{"formula": "In3SbO6", "sg": "R-3", "xc": "DFT (r2SCAN)", "mass per unit volume [g cm⁻³]": 6.10, "energy relative to the most stable decomposition products [meV atom⁻¹]": 43, "cohesive energy (E_coh) [eV/atom]": 4.37}
{"formula": "ordered Ga0.75Al1.25O3", "sg": "R3", "xc": "DFT (r2SCAN)", "mass per unit volume [g cm⁻³]": 5.00, "energy relative to the most stable decomposition products [meV atom⁻¹]": 14, "cohesive energy (E_coh) [eV/atom]": 5.86}
{"formula": "Mg15BeSnSi15As32", "sg": "P1", "xc": "r²SCANh", "mass per unit volume [g cm⁻³]": 3.70, "energy relative to the most stable decomposition products [meV atom⁻¹]": 12}
{"formula": "tantalum iridium aluminum antimonide Ta3Ir4Al2Sb3", "sg": "P-42m", "xc": "r²SCAN+rVV10", "mass per unit volume [g cm⁻³]": 12.52, "energy relative to the most stable decomposition products [meV atom⁻¹]": 58, "cohesive energy (E_coh) [eV/atom]": 6.54}
{"formula": "Ni-Au-Zn compound NiAu6Zn", "sg": "Fm-3m", "xc": "DFT (r2SCAN)", "mass per unit volume [g cm⁻³]": 16.70, "energy relative to the most stable decomposition products [meV atom⁻¹]": 64, "cohesive energy (E_coh) [eV/atom]": 3.34, "density of states at the Fermi energy [per eV per atom]": 0.32}
{"formula": "ordered InAs0.8P0.2", "sg": "I-4", "xc": "DFT (r2SCAN)", "mass per unit volume [g cm⁻³]": 5.39, "energy relative to the most stable decomposition products [meV atom⁻¹]": 2, "cohesive energy (E_coh) [eV/atom]": 3.07}
{"formula": "lithium iridium oxide Li2IrO3", "sg": "C2/c", "xc": "DFT (r2SCAN)", "mass per unit volume [g cm⁻³]": 7.95, "energy relative to the most stable decomposition products [meV atom⁻¹]": -3, "cohesive energy (E_coh) [eV/atom]": 4.69}
{"formula": "NdSc(BO3)2", "sg": "R-3", "xc": "DFT (r2SCAN)", "mass per unit volume [g cm⁻³]": 4.42, "energy relative to the most stable decomposition products [meV atom⁻¹]": 17}
{"formula": "KLa2SbTe2", "sg": "P-3m1", "xc": "r²SCAN+rVV10", "mass per unit volume [g cm⁻³]": 5.17, "energy relative to the most stable decomposition products [meV atom⁻¹]": 4, "cohesive energy (E_coh) [eV/atom]": 4.53}
{"formula": "Ta-Pd-Cu compound Ta8PdCu", "sg": "P4/m", "case": "no spin", "xc": "r²SCAN+rVV10", "mass per unit volume [g cm⁻³]": 15.74, "cohesive energy (E_coh) [eV/atom]": 7.45, "density of states at the Fermi energy [per eV per atom]": 0.829}
{"formula": "lithium indium nitride Li3In4N4", "sg": "R3m", "xc": "DFT (r2SCAN)", "mass per unit volume [g cm⁻³]": 5.90, "energy relative to the most stable decomposition products [meV atom⁻¹]": 37, "cohesive energy (E_coh) [eV/atom]": 3.32}
{"formula": "ThAgAsO", "sg": "P4/nmm", "xc": "DFT (r2SCAN)", "mass per unit volume [g cm⁻³]": 9.75, "energy relative to the most stable decomposition products [meV atom⁻¹]": -16, "cohesive energy (E_coh) [eV/atom]": 5.68}
{"formula": "rubidium mercury fluoride RbHgF3", "sg": "Pnma", "xc": "DFT (r2SCAN)", "mass per unit volume [g cm⁻³]": 6.24, "cohesive energy (E_coh) [eV/atom]": 2.92}
{"formula": "TiW4C5", "sg": "Amm2", "xc": "DFT (r2SCAN)", "mass per unit volume [g cm⁻³]": 13.37, "energy relative to the most stable decomposition products [meV atom⁻¹]": 222, "cohesive energy (E_coh) [eV/atom]": 7.60, "density of states at the Fermi energy [per eV per atom]": 0.40}
{"formula": "cesium zirconium oxide Cs4Zr5O12", "sg": "P6_3/mmc", "xc": "r²SCAN+rVV10", "mass per unit volume [g cm⁻³]": 5.46, "energy relative to the most stable decomposition products [meV atom⁻¹]": 117, "cohesive energy (E_coh) [eV/atom]": 6.27}
{"formula": "CaLu3BiSi3O13", "sg": "P-3", "xc": "DFT (r2SCAN)", "mass per unit volume [g cm⁻³]": 6.98, "energy relative to the most stable decomposition products [meV atom⁻¹]": 16, "cohesive energy (E_coh) [eV/atom]": 6.47}
{"formula": "Li-Pd-Sn compound Li2PdSn", "sg": "F-43m", "xc": "r²SCAN+rVV10", "mass per unit volume [g cm⁻³]": 6.32, "energy relative to the most stable decomposition products [meV atom⁻¹]": -25, "cohesive energy (E_coh) [eV/atom]": 3.37, "density of states at the Fermi energy [per eV per atom]": 0.33}
{"formula": "PrTiO3", "sg": "Pnma", "xc": "DFT (r2SCAN)", "mass per unit volume [g cm⁻³]": 6.37, "energy relative to the most stable decomposition products [meV atom⁻¹]": -10}
{"formula": "Sc-Ni-Ru compound Sc2NiRu", "sg": "Fm-3m", "xc": "DFT (r2SCAN)", "mass per unit volume [g cm⁻³]": 6.51, "energy relative to the most stable decomposition products [meV atom⁻¹]": 6, "cohesive energy (E_coh) [eV/atom]": 5.33, "density of states at the Fermi energy [per eV per atom]": 0.33}
{"formula": "La-Bi compound La5Bi3", "sg": "P6_3/mcm", "xc": "r²SCAN+rVV10", "mass per unit volume [g cm⁻³]": 8.06, "energy relative to the most stable decomposition products [meV atom⁻¹]": 14, "cohesive energy (E_coh) [eV/atom]": 4.61, "density of states at the Fermi energy [per eV per atom]": 0.72}
{"formula": "Ba2AlB4O9Cl", "sg": "P4_2nm", "xc": "DFT (r2SCAN)", "mass per unit volume [g cm⁻³]": 3.47, "energy relative to the most stable decomposition products [meV atom⁻¹]": 6, "cohesive energy (E_coh) [eV/atom]": 6.43}
{"formula": "ZrNi4In", "sg": "F-43m", "xc": "DFT (r2SCAN)", "mass per unit volume [g cm⁻³]": 9.06, "energy relative to the most stable decomposition products [meV atom⁻¹]": -13, "cohesive energy (E_coh) [eV/atom]": 4.83, "density of states at the Fermi energy [per eV per atom]": 0.79}
{"formula": "CuGePSe", "sg": "R3m", "xc": "DFT (r2SCAN)", "mass per unit volume [g cm⁻³]": 5.02, "cohesive energy (E_coh) [eV/atom]": 3.62, "density of states at the Fermi energy [per eV per atom]": 0.119}
{"formula": "Cd4S3Cl2", "sg": "I-4m2", "xc": "r²SCAN+rVV10", "mass per unit volume [g cm⁻³]": 4.42, "cohesive energy (E_coh) [eV/atom]": 2.85}
{"formula": "magnesium aluminum oxide MgAl28O42", "sg": "R3", "xc": "DFT (r2SCAN)", "mass per unit volume [g cm⁻³]": 3.78, "energy relative to the most stable decomposition products [meV atom⁻¹]": 63, "cohesive energy (E_coh) [eV/atom]": 6.33}
{"formula": "ordered Ga0.5Al1.5O3", "sg": "P2_1", "xc": "DFT (r2SCAN)", "mass per unit volume [g cm⁻³]": 4.78, "energy relative to the most stable decomposition products [meV atom⁻¹]": 100, "cohesive energy (E_coh) [eV/atom]": 5.97}
{"formula": "Cs2In2SiP4", "sg": "Ibam", "xc": "r²SCAN+rVV10", "mass per unit volume [g cm⁻³]": 4.21, "energy relative to the most stable decomposition products [meV atom⁻¹]": -1, "cohesive energy (E_coh) [eV/atom]": 3.39}
{"formula": "Na4Al3Ge3O12(NO2)", "sg": "P-4", "xc": "DFT (r2SCAN)", "mass per unit volume [g cm⁻³]": 2.81, "energy relative to the most stable decomposition products [meV atom⁻¹]": 17, "cohesive energy (E_coh) [eV/atom]": 5.05}
{"formula": "calcium magnesium zinc nitride CaMg4ZnN4", "sg": "P-31m", "xc": "DFT (r2SCAN)", "mass per unit volume [g cm⁻³]": 3.29, "energy relative to the most stable decomposition products [meV atom⁻¹]": 177, "cohesive energy (E_coh) [eV/atom]": 3.63}
{"formula": "wurtsalt ZnZrN2", "xc": "DFT (r2SCAN)", "mass per unit volume [g cm⁻³]": 6.24, "energy relative to the most stable decomposition products [meV atom⁻¹]": -57, "cohesive energy (E_coh) [eV/atom]": 5.31}
{"formula": "CuPdSi2O6", "sg": "Pmma", "xc": "r²SCAN+U+rVV10", "mass per unit volume [g cm⁻³]": 4.56, "energy relative to the most stable decomposition products [meV atom⁻¹]": 134}
{"formula": "ordered Cs2Ba0.5Ca0.5H4", "sg": "P4/nmm", "xc": "DFT (r2SCAN)", "mass per unit volume [g cm⁻³]": 3.41, "energy relative to the most stable decomposition products [meV atom⁻¹]": 26, "cohesive energy (E_coh) [eV/atom]": 2.23}